[BEEF-vdW] TiW₃Si₂C₆ in P3m1: volume = 12 Å³ per atom